Calculated properties

WC-type niobium nitride, Nb-site Ta (TaNb), site fraction 1/18; GGA-PBEsol; density of states within about 0.4 eV of the Fermi level: 0.154 states/eV per atom
B20 nickel monosilicide in No. 198, Si-site Ga (GaSi), site fraction 1/16; GGA-PBE (remark: doubtful: the average over energy may be far from the value at the Fermi level itself, and can even change the other way); density of states within about 0.4 eV of the Fermi level: 0.366 states/eV per atom
HfZrN₂ in No. 166, Zr-site Pb (PbZr), site fraction 1/7; r²SCAN+rVV10; density of states within about 0.4 eV of the Fermi level: 0.268 states/eV per atom
TaMoSe4 in Cm; rVV10; density of states within about 0.4 eV of the Fermi level: 0.577 states/eV per atom
AuSn₂ in No. 61; GGA-PBE; density of states within about 0.4 eV of the Fermi level: 0.397 states/eV per atom
HfTaC₂ in No. 166, Hf-site Zr (ZrHf), site fraction 1/7; LDA; density of states within about 0.4 eV of the Fermi level: 0.267 states/eV per atom
α-tungsten disilicide, Si-site Ni (NiSi), -3.6% equibiaxial strain parallel to (001), Ni doping level 10%; GGA-PBEsol; density of states within about 0.4 eV of the Fermi level: 0.355 states/eV per atom
Ge (germanium), substitutional P atom (PGe), site fraction 1/32; GGA-PBE; density of states within about 0.4 eV of the Fermi level: 0.133 states/eV per atom
W₃Mo₂Ru in No. 38; revPBE; density of states within about 0.4 eV of the Fermi level: 0.866 states/eV per atom
BaTaO₃ in No. 221; GGA-PBEsol; density of states within about 0.4 eV of the Fermi level: 0.229 states/eV per atom
SrScIr₄ in No. 216; GGA-PBEsol; density of states within about 0.4 eV of the Fermi level: 0.771 states/eV per atom
Ta3NbS7Se in P3m1; r²SCAN+D3(BJ) (remark: doubtful); density of states within about 0.4 eV of the Fermi level: 0.623 states/eV per atom